First-principles data

Within HSE06-D3(BJ)//r²SCAN+rVV10, the reaction C5H15N2OSi* + H* → C5H16N2OSi at a full inhibitor layer of tris(dimethylamino)(methyl)silane (bound by SiMe(NMe2)3 + H* → SiC5H15N2* + C2H7N; 0.7 per nm²) on methylated amorphous SiO2 as a model for SiOCH, with 2.8 Si–CH3 nm⁻² and 1.4 OH nm⁻² (supercell area of 1.45 nm²) (remark: r2SCAN+rVV10 missed its lab check on layers' densities and losses; a higher saddle may lie on the way; from a constrained structure, not a true saddle; one patch of a glass that a learned potential made; the saddle may be that of another motion; the slab may have a lower form) is found to have an activation energy barrier of 6.24 eV.